Simulation summary

With r2SCAN+rVV10, we obtain for YNbO4 (P2/c) a calculated band-gap energy of 3.88 eV. As measured, YNbO4 (C2/c) has an optical gap of 4.4 eV (luminescence excitation spectrum).
Calculations on HgMgCa2S4 (P-3m1) with HSE06 yield a calculated band-gap energy of 3.10 eV.
Calculations on SrRh2Si2 (I4/mmm) with r2SCAN yield a theoretical density of 6.47 g/cm^3, an energy above the convex hull of competing phases of -108 meV atom⁻¹, a cohesion energy of 5.37 eV per atom and a Fermi-level density of states of 0.27 per eV per atom.
Calculations on the (10-13) facet of wurtzite AlAs (P63mc) with r2SCAN+rVV10 yield an E_surf of 1.09 J m-2.
With r2SCAN, we obtain for the (0001) facet of Re2CrMgLi2B6P12 (P31m) (NM calculation) (remark: may be polar) an E_surf of 1.66 J m-2.
With r2SCAN, we obtain for Cs3Ge (P1) (wavelength: 555, thickness: 200) a lowest principal plasma energy of 1.45 eV, a second-largest principal plasma energy ħω_p as a fraction of the largest of 0.84, a spectral width of the transparent region above the lowest plasmon frequency of 0.00 eV, a R(555 nm) of 10 %, a Q_LSP (−ε′/ε″) at 555 nm of 0.00 and a L* colour parameter of 39.
With r2SCAN, we obtain for SrNaP (P-62m) an electronic contribution to the dielectric constant of 6.71.
Calculations on VFeO4 (P-1) with HSE06, on the structure from r2SCAN+U yield an electronic contribution to the dielectric constant of 6.91.
With G₀W₀@r2SCAN, we obtain for Be2LiCsI4Cl2 (P1) a lowest direct r2SCAN+G0W0 bandgap of 6.90 eV and a ΔEg (direct minus fundamental, G0W0 from r²SCAN) of 0.17 eV.
With HSE06+D3, we obtain for B2O3 (P212121) a ΔHf of -2.41 eV per atom. As measured, B2O3 (α, hexagonal, P3121) has a formation enthalpy of -302 kcal/mol (298 K).
With HSE06, we obtain for BiSbAsTe3SI (Pm) a calculated direct gap Eg^dir of 0.93 eV.
With r2SCAN, we obtain for Bi6Mo2TeO18 (Pc) a total magnetic moment per atom of 0.00 Bohr magnetons per atom.
Calculations on WO2(SeO3) (P21/c) with r2SCAN, of the electrons alone, at long wavelengths yield a birefringence magnitude of 0.256 and an index of refraction (n) of 2.080.
With r2SCAN, we obtain for BOF (Pbca) a volume of 9.6 Å³ per atom.
With r2SCAN+rVV10, we obtain for RuSb2As2 (P21/c) a theoretical density of 7.47 g/cm^3, an energy above the convex hull of competing phases of 222 meV atom⁻¹, a cohesion energy of 3.73 eV per atom and a Fermi-level density of states of 0.47 per eV per atom.
Calculations on GePN3 (Cc) (temperature: 300) with r2SCAN yield a phonon thermal conductivity κph in the direction where it is highest, from the Boltzmann equation with r2SCAN at 300 K of 59.81 W/mK, a lattice contribution to the thermal conductivity at 300 K (directional average, single isotope per element, r2SCAN + BTE) of 53.99 W/mK, a proportion of heat-carrying phonon scattering due to four-phonon interactions in an r2SCAN BTE calculation at 300 K of 4.4 %, a phonon mean free path at which the normalized cumulative κL reaches 0.5 (BTE with r2SCAN, T = 300 K) of 364.7 nm, a BTE-calculated LTC along the a axis at 300 K using r2SCAN of 43.23 W/mK and a component of the lattice thermal conductivity tensor along b at 300 K (DFT-r2SCAN, BTE) of 51.87 W/mK.
Calculations on AgCuAsP3 (P21/c) (temperature: 600, bands: hse06, carriers: electrons, doping: 19) with AMSET without the carriers' screening of phonons (r2SCAN's bands fitted to HSE06's, with spin-orbit coupling) yield an electron mobility at 600 K (AMSET) of 431 cm²/(V s), an AMSET electron mobility along the second-best axis at 600 K of 474 cm²/(V s), a polar optical phonon (POP) fraction of intrinsic electron scattering at 600 K of 88 %, a polar optical phonon scattering rate of electrons in the pure crystal at 600 K of 9.0 per ps, an electron mobility at n = 10¹⁹ cm⁻³ and 600 K (AMSET) of 226 cm²/(V s) and an n-type electrical conductivity from AMSET at a carrier density of 10¹⁹ cm⁻³ and T = 600 K of 363 S/cm.
With PBEsol, we obtain for Mg2AcSi2 (P4/mmm) a ΔHf of -0.47 eV per atom.
Calculations on the (001) surface of K4Ca3LaMn8Sn4Sb4 (P4mm) with r2SCAN yield an E_surf of 0.13 J m-2.
With r2SCAN, we obtain for TaAgLi2Te4 (P-42m) a total magnetic moment per atom of 0.00 Bohr magnetons per atom.
With r2SCAN, we obtain for TiCaO3 (Pna21) a static dielectric constant ε0 of 95.8. In experiments on TiCaO3 (perovskite, Pnma), the static permittivity is 160 (ceramic, 298 K).
Calculations on Sr3BaCs4As4O12 (P3) with Boltzmann equation in the hybrid HSE06 yield a ratio of coherences' conductivity κC to total lattice thermal conductivity at 300 K (Boltzmann equation, HSE06) of 30.78 %, a highest-to-lowest directional ratio of lattice thermal conductivity κl at 300 K obtained by solving the BTE with HSE06 of 2.91, a LTC in the most thermally resistive direction at 300 K from the phonon Boltzmann equation at the HSE06 level of 0.34 W/mK, a mean relative phonon linewidth at 300 K (BTE, HSE06) of 5.76 % and a HSE06 lattice thermal conductivity κ_lat at 300 K, averaged over x, y and z of 0.77 W/mK.
Calculations on the (10-12) surface of YZrB4 (P6/mmm) with r2SCAN yield a work function of 3.51 eV.
With r2SCAN, we obtain for BaRbSb (Pnma) a total magnetic moment per atom of 0.00 Bohr magnetons per atom.